Simulation summary

orthorhombic antiperovskite Ba3SiO, (001) slab, thickness t = 7.4 Å by r²SCAN → conduction band minimum below the vacuum level 1.46 eV
KHBr2 (space group P63/mmc), (11-20) surface, 5.1 Å film by PBEsol → conduction band minimum below the vacuum level 2.17 eV